crystal; symmetry; method; high-frequency edge of the phonon DOS [1/cm]; maximum longitudinal phonon frequency at the Gamma point [1/cm]; average phonon frequency [1/cm]; equivalent Debye temperature for the first phonon frequency moment [K]; widest phononic band gap [1/cm]; zero-point energy (ZPE) [meV atom⁻¹]; measured
ZnSe (zinc monoselenide); R3m, no. 160; DFT-r2SCAN; 249; 249; 154; 295; 0; 28.6; "ZnSe (F-43m): zone-centre LO phonon 250 cm⁻¹ (300 K, Raman); ZnSe (zincblende, F-43m): Debye temperature 271 K (calorimetric, low-temperature limit)"